Computed values

Formula  Space group  Case  Method  Result
W2Mo2Ru10AgIr  Imm2  -  HISS  density of states within about 0.4 eV of the Fermi level 0.408 states/eV per atom; energy of mixing from WMoRu5Ag and WMoRu5Ir in the Amm2 structure -16.57 meV/atom
CoWGe  P-62m, no. 189  -  PBEsol  formation energy -0.01 eV/atom
Au3Sc  Pmmn, no. 59  -  PET-MAD-S 1.6 (machine-learned potential)  volume 18.1 Å³/atom
NbZr4N5  R-3m, no. 166  neutral Zr vacancy (V_{Zr}) (site 2 of 2), 30-atom supercell, referenced to the pure elements  r²SCAN  formation energy 2.91 eV
Mo2Zn3O9  P21/m, no. 11  Te at the Zn position (Te_{Zn}) (site 2 of 3), 1 out of 6  r²SCAN  lattice constant a 7.947 Å; lattice constant b 7.148 Å; lattice constant c 9.107 Å; mean distance from the doped site to its 5 nearest neighbours 2.377 Å; change in volume per atom 6.773 %
La5In3  I4/mcm  (101) surface, 13.8 Å film  BLYP  density of states within about 0.2 eV of the Fermi level 1.262 states/eV per atom
Ru3NbTi2  P4/mmm, no. 123  -  PBEsol  elastic constant C33 383.9 GPa; elastic constant C44 90.87 GPa; Poisson's ratio (Hill average) 0.318; longitudinal speed of sound in a polycrystal 6.338 km/s; transverse speed of sound in a polycrystal 3.274 km/s; elastic Debye temperature 447.0 K
Al5Cu4Co  C2/m, no. 12  (010) face, 6.0 Å thick film  PBEsol  surface energy 1.67 J/m2